According to r2SCAN+rVV10//rev-vdW-DF2, the surface reaction N$_{2}$O_ads → NO_ads + N_ads on Mo(110) with 10.7 × 10¹⁴ cm⁻² of preadsorbed CO (in-plane cell area 1.12 nm²) (remark: the same calculation in rev-vdW-DF2 missed its lab check on clean surfaces' barriers; the barrier may be too high, as the path starts above the reactants' lowest state) has an E$_{TS}$ − E(separately adsorbed products) of 2.42 eV.
According to r2SCAN+rVV10//rev-vdW-DF2, the reaction CH3* → CH2* + H* on Ir(211) precovered with 8.2 CH3 per nm² (1.09 nm² cell) (remark: the same calculation in rev-vdW-DF2 missed its lab check on clean surfaces' barriers; the layer rearranges into a higher form than its reference, and a lower one may exist; the barrier may be too high, as the path starts above the reactants' lowest state) has an E$_{TS}$ − E(separately adsorbed products) of 0.74 eV.